First-principles data

HfTiNbN3 (space group P3m1) by WC -> formation energy from the elements -1.90 eV/atom
LiAuCu (space group Imma) by DFT (PBEsol) -> formation energy from the elements -0.18 eV/atom
trigonal W₂SSeTe₂ (space group P3m1) by rev-vdW-DF2 -> formation energy from the elements -0.35 eV/atom
In3As2Sb (space group Cm), Cm order with 44% unlike pairs by r2SCAN meta-GGA -> formation energy from the elements -0.32 eV/atom
Ag3Cu3Sn2 (space group Pm) by DFT-LDA -> formation energy from the elements 0.03 eV/atom
trigonal RhLiRb₂Br₆ (space group P-3m1) by DFT (PBEsol) -> formation energy from the elements -1.35 eV/atom
cubic SnMgLi₂ (space group Fm-3m) by MS2 -> formation energy from the elements -0.35 eV/atom
hexagonal SrFBr (space group P6₃/mmc) by revPBE -> formation energy from the elements -3.15 eV/atom
orthorhombic InAg₅ (space group Pmm2) by PET-OMat-S (machine-learned potential) -> formation energy from the elements -0.01 eV/atom
tetragonal Ru₅Nb₂Ta₂Ti (space group P4/mmm) by DFT (PBE) -> formation energy from the elements -0.36 eV/atom
tetragonal ZrSiO₄ (space group P-4m2) by r2SCAN meta-GGA (remark: doubtful: it includes the strain energy of another functional's geometry) -> formation energy from the elements -2.81 eV/atom [lab value: ZrSiO4 (zircon, I41/amd): formation enthalpy = -2031.5 kJ/mol (298 K)]
orthorhombic NiIrGe₂ (space group Pmc2₁) by RPBE (remark: doubtful: it includes the strain energy of another functional's geometry) -> formation energy from the elements -0.14 eV/atom
CoAl (space group R-3m), spins ferromagnetic by DFT (PBE) -> formation energy from the elements -0.25 eV/atom [lab value: CoAl (ξ): formation enthalpy = -110 kJ/mol]
orthorhombic MoTa₂Si₆ (space group C222) by PET-OMat-S (machine-learned potential) -> formation energy from the elements -0.46 eV/atom
Ba2SnS4 (space group Ama2) by PET-MAD-S 1.6 (machine-learned potential) -> formation energy from the elements -1.72 eV/atom
monoclinic Ga₂InSb₃ (space group Cm), Cm configuration, 44% heteroatomic pairs by PW91 (remark: doubtful: it includes the strain energy of another functional's geometry) -> formation energy from the elements -0.13 eV/atom
HgMnS2 (space group Cm) by MACE-MPA-0 (machine-learned potential) -> formation energy from the elements -0.34 eV/atom
tetragonal Sc₂BN₃ (space group P4/mmm) by AM05 (remark: doubtful: it includes the strain energy of another functional's geometry) -> formation energy from the elements -0.98 eV/atom
tetragonal NiIn₂F₄ (space group I4/mmm) by DFT (PBEsol) (remark: not the ground state) -> formation energy from the elements -1.56 eV/atom
orthorhombic NbW₂HfC₄ (space group Pmm2) by DFT (PBEsol) -> formation energy from the elements -0.16 eV/atom
zinc-blende GaSb (space group F-43m) by DFT (PBEsol) -> formation energy from the elements -0.12 eV/atom [lab value: formation enthalpy = -9.9 kcal/mol (298 K)]
tetragonal TiSi₃O₈ (space group P-4m2) by SevenNet-0 (machine-learned potential) -> formation energy from the elements -2.89 eV/atom
NaMgGaO3 (space group C2/c) by r2SCAN meta-GGA -> formation energy from the elements -2.09 eV/atom
orthorhombic TiSiC₂ (space group Ima2) by DFT (PBEsol) -> formation energy from the elements -0.06 eV/atom